Computed values

[r²SCAN+U] NiCeCl₆ [R3̄]: volume per atom = 25.3 A^3/atom